We ran DFT-HSE06 on a W substitutional on Ga (WGa) in wurtzite GaN (space group No. 186) (charge +2, spin 1/2, about Cs symmetry, nucleus: W with 4 N at 1.91 to 1.94 Å, part of the defect and with the most spin) (remark: transition-metal guests' couplings missed their lab check; much of the isotropic part may be the PAW potential's error; the PAW potential made test molecules' isotropic parts too large; the orbital term is left out, and may be large; the isotropic part lacks core polarization; in a test radical the isotropic part was over 25% off the all-electron value) and found that its ¹⁸³W isotropic hyperfine coupling constant is -120 MHz.